At the HSE06 level, the SnGe₄S₂Te₃(11-20) surface (R3m, #160) (6.1 Å film) shows a theoretical Eg of 1.14 eV.